Calculated properties

HISS+SOC run on CdHg2ZnS4 (space group I-42m), (100) surface, 5.7 Å thick film finished: ionization energy = 7.3 eV
mTASK run on Hf2SnS5Se (space group Cm) finished: calculated band gap = 1.5 eV